Calculated properties

According to r2SCAN meta-GGA, a free-standing (101) nanofilm (thickness 0.75 nm) of tetragonal copper dialuminide (space group No. 140) (12-atomic-layer slab, Al-terminated on both sides, unrelaxed spacing of 0.34 Å to the subsurface Cu layer, ordered F adlayer of 4.3 atoms/nm² on the top surface) (remark: not checked against measurements) has an adsorption energy per F atom relative to ½ F$_{2}$ (negative = bound, no ZPE) of -4.41 eV.
According to HSE06 hybrid DFT, the (C$_{\mathrm{Al}}$–Zn$_{\mathrm{Al}}$) defect complex in α-aluminum oxide (charge +2, spin 1, about C1 symmetry, nucleus: O with 4 Al at 1.88 to 2.05 Å, 4.48 Å from the atom with the most spin) (remark: the sign means little, as η is near 1) has a quadrupolar coupling constant χ of oxygen-17 of -1.25 MHz and a quadrupolar asymmetry parameter η$_{Q}$ of 0.90.
At the r2SCAN+rVV10 level, the band of the antisymmetric C-H stretch of CH3 bonded to In (2 modes per cell) at the reacting site after the step InMe3 → InMe2* + Me* on Mo(110) with no preadsorbed species (in-plane cell area of 1.1 nm²) (remark: the product may have lower forms) shows an average bond length for the stretching mode of 1.091 Å and a Cartesian spring constant between the bonded atoms along the internuclear axis of 31.0 eV/Å².
According to r2SCAN+rVV10//rev-vdW-DF2, the dissociation of adsorbed CH$_{3}$CH$_{2}$OH into adsorbed CH$_{2}$CH$_{2}$OH and H on the Ir(111) surface precovered with 1.9 MeCp ligands per nm² (in-plane cell area 1.61 nm²) (remark: the same calculation in rev-vdW-DF2 missed its lab check on clean surfaces' barriers; it binds differently on the clean surface; the clean surface's cell may differ in width) has a transition-state destabilisation relative to the clean surface, both energies referenced to the gas (positive = less stable) of 0.40 eV.
According to RPBE//rev-vdW-DF2, SiH$_{3}$CH$_{3}$ adsorbed on the silicon-terminated (112) face of tetragonal MoSi$_{2}$ already carrying 16.9 silicon adatoms per square nanometer (in-plane cell area 1.24 nm²) (remark: the same calculation in rev-vdW-DF2 missed its lab check on clean surfaces; the surface itself rearranges; the layer rearranges into a lower form than its reference; the layer has a lower arrangement that the search missed) has an energy of adsorption (negative = exothermic) of 0.20 eV and a coverage-induced change in adsorption energy from the clean surface (positive if weaker) of 0.06 eV.
According to r2SCAN meta-GGA, a Ga atom (bonded to 5 O and 1 H; to 5 O without the defect; 1.95 Å from the defect) at interstitial H (charge -1; as H on metal; nearest metals Ga at 1.6 Å, Ga at 2.0 Å, Ga at 2.9 Å, Ga at 3.0 Å and In at 3.1 Å) in amorphous In-Ga oxide (In:Ga = 1:2) (remark: such values missed their lab check; a learned potential made the glass; usually not the lowest form at this charge) has a C_Q (e²qQ/h) of ⁷¹Ga of -17.9 MHz and a η$_{Q}$ of 0.20.
According to optB88-vdW on rev-vdW-DF2 geometries, an ordered monolayer of the carboxylic acid C12H25NO2 (R-COOH → RCOO* + H*, R = 11-aminoundecyl, H* on a surface anion) on bare rutile SnO$_{2}$(110) (remark: this kind of calculation missed its lab check; sensitive to the slab's thickness; at one density or more, not every molecule is bonded to the surface; at one density or more, protons moved, so the layer isn't quite the equation's product) has a molecular areal density of lowest energy per molecule (candidates 2.33, 3.11 and 4.66) of 2.33 molecules/nm².
At the rev-vdW-DF2 level, the reaction Si2H6* → SiH3SiH2* + H* on Si-terminated IrSi(011) (axes b < a < c) precovered with 4.4 PF3 per nm² (1.57 nm² cell) (remark: this method missed its lab check on clean surfaces' barriers; the surface itself rearranges; a bond is so stretched that an adsorbate may be little more than its pieces; the saddle has no imaginary mode on a rigid slab) shows a transition-state energy relative to the separately adsorbed products of 0.74 eV.
At the r2SCAN meta-GGA level, the Re$_{\mathrm{Ga}}$ defect in monoclinic ordered Ga$_{0.125}$Al$_{0.875}$N (space group No. 8) (alloy with an ordered atomic arrangement) shows a net atomic charge of Re from Bader analysis, defect charge state -2 of 0.24 e.
At the r2SCAN+rVV10 level, the band of the bend of OH bonded to two Zn (the lower in wavenumber of 2 such; one mode per cell) at the reacting site after the step O-HfCl3* + H2O → O-HfCl2(OH)* + HCl (earlier: HfCl4 binds at O-H and loses Cl as HCl) on amorphous InGaZnO4 with 6.9 OH per nm² (1.2 nm² cell) (remark: such values missed their lab check in r2SCAN+rVV10; one small patch, and a learned potential made the glass; other bonds also changed, which the equation doesn't show; the product may have lower forms; less sure, as it couples to atoms that were held) shows an ω$_{harm}$ of 757 cm-1 and a ν̃_harm with H replaced by ²H of 557 cm-1.
At the G0W0 from r2SCAN + r2SCAN relaxation energies level, interstitial Al in Zn4SeS3 (space group P-43m) (an ordered alloy) (remark: a lower state may be missing; an unsure finite-size correction; the host's gap may be too narrow; the guest may have taken a host atom's site; not converged with the cell's size; not checked against measurements) shows an ε(3+/+) − E$_{v}$ of 1.94 eV.
At the HISS level, a V_O–H complex near the interface of Al$_{2}$O$_{3}$ with As-terminated In$_{0.5}$Ga$_{0.5}$As(001) (5.2 Å inside the amorphous Al$_{2}$O$_{3}$ layer from interface 1, the top As-terminated (001) In$_{0.5}$Ga$_{0.5}$As face) (remark: one site in one model; shallow levels aren't counted) shows a stable charge state q for E$_{F}$ anywhere in the In$_{0.5}$Ga$_{0.5}$As band gap of 1 e.
At the PBE0-D3(BJ)/SMD//B3LYP-D4 with no outer waters level, the reaction [Ru(C$_{2}$H$_{4}$NO$_{2}$)$_{2}$(H$_{2}$O)$_{2}$]⁺ + C$_{2}$H$_{4}$NO$_{2}$⁻ ⇌ [Ru(C$_{2}$H$_{4}$NO$_{2}$)$_{3}$] + 2 H$_{2}$O in aqueous solution (ligand, in any protonation state: glycinate) (remark: the same calculation in ωB97M-V/SMD missed its lab check; the method's mean absolute error on like measurements is 10.0 log units) shows a log₁₀ K$_{bind}$ (25 °C) of 20.3.
According to r2SCAN meta-GGA, Sc on Ga's site next to interstitial N in wurtzite GaN (space group P63mc) (charge +2, Cs symmetry, atom: the defect's N, with 1 N, 1 Ga and 1 Sc as neighbours) has a maximum eigenvalue of the atom's 3×3 on-site Hessian block (all other atoms frozen) of 92.4 eV/Å², a middle eigenvalue of the on-site force-constant matrix with all other atoms held fixed of 7.76 eV/Å² and an on-site force constant along the softest direction (all other atoms fixed) of 2.71 eV/Å².
According to transition-state theory on RPBE with r2SCAN+rVV10's prefactor, an isolated H adatom on Zn(0001) (remark: the same calculation in r2SCAN+rVV10 missed its lab check on barriers) has a single-path hopping rate in the most favourable direction at 25 °C of 5.7e+10 s⁻¹, a single-path hopping rate in the most favourable direction at 100 °C of 1.5e+11 s⁻¹ and a single-path hopping rate in the most favourable direction at 250 °C of 4.6e+11 s⁻¹.
According to r2SCAN on r2SCAN+rVV10 geometries, one H2 molecule in HfAl$_{2}$O$_{5}$ in the amorphous state (site of lowest insertion energy in one supercell, nearest atom of the unperturbed glass 2.27 Å from its center, tightest contact H–O 2.03 Å) (remark: not checked against measurements; a learned potential made the glass; for the intact gas, which may also react with the glass) has a binding energy of the dissolved species in the host (free gas as zero, negative if bound) of 0.36 eV.